* CsNa$_{2}$F$_{3}$ (Immm): G₀W₀@r2SCAN calculated E$_{g}$ (G0W0) 10.21 eV
* PbHg$_{2}$I$_{6}$ (C2/c): G₀W₀@r2SCAN calculated E$_{g}$ (G0W0) 2.98 eV